Sb2S3, 2D form, -0.5% in-plane biaxial strain by PBEsol+D3 => E_strained − E_unstrained 0.399 meV/atom, mean in-plane 2D stress (positive = tensile) -0.516 N/m